DFT results

perovskite SrTiO3 with 1 Ba for Sr in 4 formula units, (001) film at +2% biaxial strain, space group Pmm2, pseudocubic axes a ≤ b by PBEsol on r²SCAN+rVV10 geometries (remark: not checked against measurements; functionals give different space groups; for one orientation of the dopants) => average Born effective charge of Ti along the a axis 6.01 e, ⟨Z*$_{bb}$⟩ of Ti 6.01 e, average c-axis Born charge of titanium 7.06 e, average Born effective charge of O along the a axis -2.89 e, ⟨Z*$_{bb}$⟩ of O -2.89 e, average c-axis Born charge of oxygen -3.21 e